First-principles data

We ran HSE06 hybrid DFT on a thin film exposing the (11-20) face of Ga2Pd4LaCa (about 9 Å thick, with Mg for the outermost Ca) and found that its electron work function is 3.77 eV.
When the (001) face of In4Rh (P4/mmm) (6.0 Å film) is calculated with GGA-PBEsol, the electron work function is 4.16 eV.
When the (001) face of α-UB2C (8.1 Å film) is calculated with GGA-PBEsol, the electron work function is 4.77 eV.
We ran GGA-PBEsol on neutral V_In in a sheet of CrInS3 (20-atom cell) (remark: doubtful) and found that its electron work function is 5.94 eV.
We ran HISS on a thin film exposing the (110) face of Au2PtLa8 (about 10 Å thick (on the ordered crystal's own axes), with Lu for the outermost La) and found that its electron work function is 3.01 eV.
We ran r2SCAN+rVV10 on the (111) face of RuRb2I6 (Fm-3m) (6.4 Å film) and found that its electron work function is 5.48 eV.
We ran GGA-PBEsol on the (11-20) surface of Ni3Ag3Sn2 (R-3m) (6.5 Å film) and found that its electron work function is 4.63 eV.
When a thin film exposing the (11-20) face of aluminium diboride (about 8 Å thick, with Zr for the outermost Al) is calculated with MS-PBEl, the electron work function is 3.66 eV.
We ran mBEEF on the (0001) surface of Ca2Pd6Si (R-3m) (5.0 Å film) and found that its electron work function is 4.46 eV.
We ran HSE06 hybrid DFT on a (010) film of CaNiAl (about 8 Å thick (on the ordered crystal's own axes), with Co for the outermost Ni) (remark: doubtful: the result may owe much to the strain of another method's geometry) and found that its electron work function is 2.89 eV.
When the (110) face of Ag3La5 (P4/mmm) (5.3 Å film) is calculated with HSE06 hybrid DFT, the electron work function is 2.72 eV.
When the (11-20) face of Ir3Ru (R-3m) (5.4 Å film) is calculated with TM, the electron work function is 4.92 eV.